Computed values

formula  symmetry  theory  result
Na$_3$ZnIn$_3$Cl$_8$  R-3m, No. 166  r2SCAN+rVV10 shifted to the HSE06 gap  refractive index at 589 nm (across c) 2.00; refractive index at 589 nm (along c) 2.02
PbInI2Cl  Cmcm  r2SCAN shifted to the HSE06 gap+SOC  refractive index at 589 nm (along a) 3.20; refractive index at 589 nm (along b) 3.05; refractive index at 589 nm (along c) 2.67
Pb$_2$Cu$_3$B$_4$O$_{11}$  P2/c, No. 13  r2SCAN shifted to the HSE06 gap  refractive index at 589 nm (at 11° from c) 1.88; refractive index at 589 nm (along b) 1.93; refractive index at 589 nm (at 30° from a) 1.99
Pm$_2$Br$_5$  P2$_1$/m, No. 11  r2SCAN+rVV10 shifted to the HSE06 gap  refractive index at 589 nm (nearly perpendicular to the bc plane) 1.94; refractive index at 589 nm (along b) 2.45; refractive index at 589 nm (at 5° from c) 2.20
CuAl$_5$Te$_8$  C2, No. 5  r2SCAN+rVV10 shifted to the HSE06 gap  refractive index at 589 nm (along c) 3.06; refractive index at 589 nm (along a) 3.09; refractive index at 589 nm (along b) 3.11
BaCuTaS4  P2_1/m  r2SCAN+rVV10 shifted to the HSE06 gap  refractive index at 589 nm (at 34° from c) 2.57; refractive index at 589 nm (along b) 2.59; refractive index at 589 nm (at 17° from a) 2.82
Nd$_2$ONCl  P3m1, No. 156  r2SCAN shifted to the HSE06 gap  refractive index at 589 nm (across c) 2.24; refractive index at 589 nm (along c) 2.21
Rb2KVI6  R-3  r2SCAN+U+rVV10 shifted to the HSE06 gap  refractive index at 589 nm (across c) 2.15; refractive index at 589 nm (along c) 2.49
C$_{16}$H$_{15}$FN$_4$O  P-1, No. 2  r2SCAN+rVV10 shifted to the HSE06 gap  refractive index at 589 nm (at 42° from c) 1.61; refractive index at 589 nm (at 8° from a) 1.97; refractive index at 589 nm (at 37° from b) 2.11
CsRb3Mg2Pb2  Pm  r2SCAN shifted to the HSE06 gap  refractive index at 589 nm (at 52° from a) 2.46; refractive index at 589 nm (along b) 3.12; refractive index at 589 nm (at 37° from c) 2.12
BaSrPI  R3m, No. 160  r2SCAN+rVV10 shifted to the HSE06 gap  refractive index at 589 nm (across c) 2.72; refractive index at 589 nm (along c) 2.61
C10H10CrO5S  P-1  r2SCAN+rVV10 shifted to the HSE06 gap  refractive index at 589 nm (at 30° from a) 1.89; refractive index at 589 nm (at 33° from b) 1.94; refractive index at 589 nm (at 50° from c) 2.10
C13H16N4O2  P-1  r2SCAN+rVV10 shifted to the HSE06 gap  refractive index at 589 nm (at 22° from b) 1.53; refractive index at 589 nm (at 28° from a) 1.97; refractive index at 589 nm (at 26° from c) 1.98
RbGdBeS$_3$  Cmcm, No. 63  r2SCAN+rVV10 shifted to the HSE06 gap  refractive index at 589 nm (along a) 2.26; refractive index at 589 nm (along b) 2.13; refractive index at 589 nm (along c) 2.27
Rb$_2$Ag$_2$PaSe$_4$  C2/m, No. 12  r2SCAN+rVV10 shifted to the HSE06 gap  refractive index at 589 nm (nearly perpendicular to the ab plane) 2.33; refractive index at 589 nm (at 3° from b) 2.47; refractive index at 589 nm (at 7° from a) 2.54
Cs$_4$RbPu$_3$O$_{12}$  I4/mmm, No. 139  r2SCAN shifted to the HSE06 gap  refractive index at 589 nm (across c) 2.35; refractive index at 589 nm (along c) 2.95
PbLa$_2$Br$_2$  R-3m, No. 166  r2SCAN+rVV10 shifted to the HSE06 gap  refractive index at 589 nm (across c) 2.20; refractive index at 589 nm (along c) 3.71
(C$_4$H$_4$N$_2$)(C$_6$H$_2$O$_4$Cl$_2$)  P-1, No. 2  r2SCAN+rVV10 shifted to the HSE06 gap  refractive index at 589 nm (at 26° from a) 1.63; refractive index at 589 nm (at 21° from b) 1.83; refractive index at 589 nm (at 27° from c) 2.35
SrSbS$_3$  C2/m, No. 12  r2SCAN+rVV10 shifted to the HSE06 gap  refractive index at 589 nm (along b) 2.98; refractive index at 589 nm (nearly perpendicular to the ab plane) 3.10; refractive index at 589 nm (at 3° from a) 3.66
Li$_4$CoTiO$_6$  C2, No. 5  r2SCAN+U shifted to the HSE06 gap  refractive index at 589 nm (perpendicular to the ab plane) 2.25; refractive index at 589 nm (along b) 2.45; refractive index at 589 nm (along a) 2.48
Mn$_2$VO$_9$  P2$_1$, No. 4  r2SCAN+U+rVV10 shifted to the HSE06 gap  refractive index at 589 nm (along b) 2.78; refractive index at 589 nm (at 4° from a) 3.06; refractive index at 589 nm (nearly perpendicular to the ab plane) 3.28
CaMnF$_4$  P4/nbm, No. 125  r2SCAN+U shifted to the HSE06 gap  refractive index at 589 nm (across c) 1.50; refractive index at 589 nm (along c) 1.51
Bi$_2$SbS$_4$I  C2/m, No. 12  r2SCAN shifted to the HSE06 gap+SOC  refractive index at 589 nm (along b) 3.86; refractive index at 589 nm (at 3° from c) 4.19; refractive index at 589 nm (nearly perpendicular to the bc plane) 4.57
Cd$_2$SnO$_4$  Pbam, No. 55  r2SCAN shifted to the HSE06 gap  refractive index at 589 nm (along a) 2.15; refractive index at 589 nm (along b) 2.16; refractive index at 589 nm (along c) 2.17
C14H14N2S3  P-1  r2SCAN+rVV10 shifted to the HSE06 gap  refractive index at 589 nm (at 25° from a) 1.76; refractive index at 589 nm (at 45° from c) 1.92; refractive index at 589 nm (at 38° from b) 2.54
MnSb2F8  C2/m  r2SCAN+U+rVV10 shifted to the HSE06 gap  refractive index at 589 nm (at 6° from c) 1.65; refractive index at 589 nm (at 3° from b) 1.73; refractive index at 589 nm (nearly perpendicular to the bc plane) 1.73
ScTaO$_4$  P2$_1$/c, No. 14  r2SCAN shifted to the HSE06 gap  refractive index at 589 nm (along b) 2.12; refractive index at 589 nm (at 29° from c) 2.13; refractive index at 589 nm (at 52° from a) 2.26
LaCeGeCl$_2$  P3m1, No. 156  r2SCAN+rVV10 shifted to the HSE06 gap  refractive index at 589 nm (across c) 2.75; refractive index at 589 nm (along c) 3.32
NaAuUS$_3$  Cmcm, No. 63  r2SCAN shifted to the HSE06 gap  refractive index at 589 nm (along a) 2.50; refractive index at 589 nm (along b) 2.28; refractive index at 589 nm (along c) 2.77
FrAgO  I4/mmm, No. 139  r2SCAN+rVV10 shifted to the HSE06 gap  refractive index at 589 nm (across c) 2.15; refractive index at 589 nm (along c) 1.98
Ba$_3$BiN  P6$_3$/mmc, No. 194  r2SCAN+rVV10 shifted to the HSE06 gap  refractive index at 589 nm (across c) 3.80; refractive index at 589 nm (along c) 3.86
AcOI  P4/nmm, No. 129  r2SCAN+rVV10 shifted to the HSE06 gap  refractive index at 589 nm (across c) 2.16; refractive index at 589 nm (along c) 2.10